First-principles data

cubic Nb₆GaBi (Pm3̄) | PET-MAD-S 1.6 (machine-learned potential) | formation energy: -0.14 eV per atom
tetragonal Fe₂Co₉Cu (P4/mmm) | DFT-LDA (remark: doubtful: it includes the strain energy of another functional's geometry) | formation energy: 0.08 eV per atom
MgSnO2 (Pmmn) | PBEsol+D3 (remark: doubtful: it includes the strain energy of another functional's geometry) | formation energy: -1.81 eV per atom
orthorhombic Hf₂NiSi₃ (Fmmm) | r2SCAN meta-GGA | formation energy: -0.68 eV per atom
SiP (P63mc) | r2SCAN+D3(BJ) | formation energy: 0.06 eV per atom [experimental value: SiP (Cmc21): formation enthalpy = -61.9 kJ/mol (298 K)]
tetragonal LiClF (I4/mmm) | DFT (PBEsol) | formation energy: -1.81 eV per atom
monoclinic Pb₂MgMoO₆ (C2/m) | MS-PBEl (remark: doubtful: it includes the strain energy of another functional's geometry) | formation energy: -1.69 eV per atom
tetragonal Hf₂TaTiCr₈ (P4̄m2) | r2SCAN meta-GGA | formation energy: 0.07 eV per atom
tetragonal ZrNbSi₂Bi₂ (P4mm) | HSE06 hybrid DFT (remark: doubtful: it includes the strain energy of another functional's geometry) | formation energy: -0.38 eV per atom
tetragonal Pt₇AlGe₂ (I4/mmm) | BEEF-vdW | formation energy: -0.47 eV per atom
trigonal TiV₃In₂B₂ (P3m1) | RPA@r2SCAN | formation energy: -0.30 eV per atom
trigonal Ta₂Re₂Se₅Te₃ (P3m1) | GAM (remark: doubtful: it includes the strain energy of another functional's geometry) | formation energy: 0.09 eV per atom